Simulation summary

MACE-MPA-0 (machine-learned potential) run on Mg3Al2GeO8 (space group Cm), neutral aluminum antisite on the magnesium site (Al_Mg) (site 3 of 3), 28-atom cell, from the pure elements (remark: doubtful: it relaxed to a cell whose proportions differ from the given one's by over 8%) finished: ΔE_f = 0.2 eV
r²SCAN run on Sn2Cr3Se8 (space group C2/m), neutral Sn vacancy, 26-atom cell finished: avg. 1NN radial relaxation around the defect (+ outward, − inward) = -0.060 Å, largest atomic shift in the host crystal = 0.222 Å
r2SCAN+D3(BJ)-ATM run on CuF3, nanosheet finished: conduction band minimum below the vacuum level = 8.4 eV
HSE run on Ba4SeTe3 (space group Cmmm) finished: directionally averaged hole effective mass (harmonic mean) = 0.424 m_0
r²SCAN run on Tl3TaS3Se (space group R3m), neutral thallium vacancy (V_Tl), 32-atom cell finished: avg. 1NN radial relaxation around the defect (+ outward, − inward) = -0.007 Å, largest atomic shift in the host crystal = 0.308 Å
PET-OMat-S (machine-learned potential) run on WMoPtAl9 (space group P312), substitutional tin impurity at the aluminum site (Sn_Al) (site 4 of 4), 1 in 27 finished: substitution energy E_sub = 1.2 eV
GGA-PBEsol run on V (space group Im-3m), (10-11) surface, 10.2 Å film finished: E_surf = 2.7 J/m2; vs experimental value: V (bcc, Im-3m): mean surface energy = 2.5 J/m²
HSE run on AgCuGa (space group P-6m2) finished: DOS near E_F (about ±0.4 eV) = 0.249 states/eV per atom
N12 run on Ti2PtPdIn2 (space group P-6m2) finished: DOS near E_F (about ±0.4 eV) = 0.817 states/eV per atom
r²SCAN run on Sc8C2N3(110) (space group C2/m), 11.0 Å film finished: DOS near E_F (about ±0.2 eV) = 0.769 states/eV per atom
PET-MAD-S 1.6 (machine-learned potential) run on Sc4AgZn(101) (space group P4/mmm), 9.4 Å film finished: E_surf = 1.6 J/m2
r²SCAN run on TiNbAu(001) (space group P4/nmm), 9.2 Å film finished: work function = 4.5 eV
mBEEF run on LiPoO2Br (space group P21/m) finished: computed minimum direct band gap = 3.683 eV
HSEsol run on Hf3Si2 (space group P4/mbm) finished: computed energy band gap = 0.0 eV
HSE run on open-framework Si (Si24) finished: computed width of the largest electronic gap close to E_F = 1.047 eV, computed E_gap (HOMO-LUMO) = 1.047 eV; vs experimental value: band gap = 1.3 eV (open-framework Si24, quasidirect)
r²SCAN run on TaTiV2Si2 (space group P4mm) finished: average volume per atom = 14 Å3/atom
HSE run on Cd2Ge2P3As (space group C2), substitutional tellurium impurity at the arsenic site (Te_As), 1 in 4 (remark: doubtful: it includes the strain energy of another functional's geometry) finished: substitution energy E_sub = 1.1 eV
mBEEF run on LaTi3O7 (space group P2_1/m), substitutional sulfur impurity at the oxygen site (S_O) (site 5 of 7), 1 in 28 (remark: doubtful: the average over energy may be far from the value at the Fermi level itself, and can even change the other way) finished: DOS near E_F (about ±0.4 eV) = 0.311 states/eV per atom
GGA-PBEsol run on BaMgBiH(100) (space group P4/nmm), 7.1 Å film finished: conduction band minimum below the vacuum level = 2.9 eV
HSE run on Cr3C (space group Pnma), (001) surface, 11.2 Å film finished: DOS near E_F (about ±0.2 eV) = 0.389 states/eV per atom
GGA-PBEsol run on ZrCoSi (space group Pnma) finished: average volume per atom = 14 Å3/atom
HISS run on Sc3PdO (space group I4/mcm) finished: DOS near E_F (about ±0.2 eV) = 0.508 states/eV per atom
r²SCAN run on GaAl5P6 (space group P31m), neutral phosphorus vacancy (V_P) (site 1 of 3), 36-atom cell, from the pure elements (remark: doubtful) finished: ΔE_f = 4.4 eV
HISS run on In3Al2As5 (space group C2/m), neutral aluminum vacancy (V_Al), 30-atom cell finished: DOS near E_F (about ±0.4 eV) = 0.411 states/eV per atom